First-principles data

Crystal & Space group & Method & Remark & Bulk modulus [GPa] \\
\hline
intermetallic TaCu & P6̄m2, #187 & HSE12s+SOC & - & 152 \\
intermetallic TaWMo₂ & Cmmm, #65 & EAM (force field) & - & 260 \\
intermetallic Ta₂NbMo₃ & R3̄m, #166 & GGA-PBEsol & - & 235 \\
intermetallic LaAgBi₂ & P4/nmm, #129 & HSE & - & 58 \\
Ge₃Se₂SiTe₂Zr₄ & Fmm2, #42 & MACE-MPA-0 (machine-learned potential) & doubtful: it relaxed to a cell whose proportions differ from the given one's by over 8% & 101 \\
mercury zinc sulfide (HgZn₂S₃) & R3m, #160 & PET-OMat-S+D3(BJ) (machine-learned potential) & - & 68 \\
ordered Al₀.₂Ga₀.₈N & I4/m, #87 & PET-OMAD-S+D3(BJ) (machine-learned potential) & - & 247 \\
Ca₂LiPSe & P4/mmm, #123 & GGA-PBEsol & - & 40 \\
intermetallic HfIn₂Sn & I4̄m2, #119 & GGA-PBEsol & - & 85 \\
lithium strontium phosphide (LiSrP) & P4/nmm, #129 & GAM & - & 41 \\
rubidium zinc oxide (Rb₂ZnO₂) & I4/mmm, #139 & LDA & - & 40 \\
intermetallic TiZnAl & P6̄m2, #187 & GGA-PBEsol & - & 119 \\
AsCa₂PRb₂ & P4mm, #99 & GGA-PBEsol & - & 24 \\
nickel silicide (Ni₂Si₃) & P6₃/mmc, #194 & r²SCAN & - & 173 \\
SrAg2S2 & P-3m1 & PET-OMat-S (machine-learned potential) & - & 56 \\
intermetallic HfTa₂Mo & P4/mmm, #123 & GGA-PBEsol & - & 179 \\
Se₄Sn₃Te₂ & P3̄m1, #164 & rev-vdW-DF2 & - & 26 \\
lutetium scandium tantalum oxide (LuScTa₂O₈) & P2, #3 & PET-OMAD-S (machine-learned potential) & - & 133 \\
C₂La₂SiSnY₄ & I4/mmm, #139 & HSE & - & 80 \\
intermetallic SrPd₂Pt₂Ag & Imm2, #44 & HISS & - & 121 \\
CaNbO₆Sb & Cm, #8 & MACE-MPA-0+D3(BJ) (machine-learned potential) & - & 89 \\
LaYInCd & F-43m & GGA-PBEsol & - & 58 \\
CaHfO₇Si₂ & C2, #5 & GGA-PBEsol & - & 145 \\
YPdRhGe2 & I-4m2 & PET-OMat-S (machine-learned potential) & - & 120 \\
Hf2Nb2CN3 & P4/mmm & GGA-PBEsol & - & 302 \\
ZrNbMoIr & F-43m & MACE-MPA-0 (machine-learned potential) & - & 232 \\
intermetallic Nb₆IrAl & Pm3̄, #200 & PET-OMat-S (machine-learned potential) & - & 177 \\
lutetium gold telluride (LuAuTe₂) & R3̄m, #166 & PET-OMat-S (machine-learned potential) & - & 37 \\
gallium aluminum phosphide (Ga₄Al₃P₇) & R3m, #160 & GGA-PBEsol & - & 86 \\
Y6Zn2AlIn3 & I4mm & PET-OMat-S (machine-learned potential) & - & 59 \\
AsPPbZn & R3m, #160 & GGA-PBEsol & - & 57 \\
Mg2SeTe & R-3m & PET-MAD-S 1.6 (machine-learned potential) & - & 55 \\